DFT results

ZnPS3 on PtSSe was studied in r²SCAN+rVV10, where its binding energy equals 14.10 meV/Å², its spacing equals 3.508 Å and its interface dipole equals -0.086 eV.